Calculated properties

Formula; Symmetry; System; Functional; Remark; Net magnetic moment [μB per atom]
CdMnSSe; R3m; (11-20) surface, 7.6 Å film; DFT (PBEsol); not the ground state; 1.24
MnNi₃; -; thin (111)-oriented layer, thickness of about 8 Å, with substitution of the outermost Ni by Pd; DFT (PBE); -; 1.17
Co2CuAu3In6; P2/m; -; WC; doubtful; 0.13
FeNiI₄; P2₁/m, No. 11; isolated sheet, 1 ML; hybrid DFT (HSE06); -; 1.00
FeCoNi2B2; Fmm2; (110) surface, 5.4 Å film; DFT (PBE); -; 0.66
Cr3Te2Se; P-6m2; (11-20) surface, 7.6 Å film; DFT (PBE); -; 2.00
Fe₃Cu; Pm3̄m, No. 221; -; DFT (LDA); -; 1.32
CoPd (112̄0); R3̄m, No. 166; slab thickness = 5.4 Å; DFT (LDA); -; 1.11
cobalt monoaluminide (101̄0); R3̄m, No. 166; slab thickness = 6.2 Å; DFT (PBEsol); -; 0.32
CoNiCu; Imm2; (010) surface, 8.8 Å film; DFT (r2SCAN); -; 0.85
IrRhPt₂O₈; Immm, No. 71; -; DFT (PBE); -; 0.05
Mn₃Sn (0001); P6₃/mmc, No. 194; slab thickness = 8.6 Å; DFT (r2SCAN); -; 2.57
WCoCuAl (110); P4mm, No. 99; slab thickness = 7.9 Å; DFT (LDA); -; 0.08
BeCo; Pm3̄m, No. 221; -; TPSS; -; 0.16
face-centered cubic cobalt metal (111); -; slab thickness = 10.2 Å; DFT (PBE); -; 1.68
CoCl2; P-3m1; sheet, 1 layer; LDA (VWN)+U; -; 1.00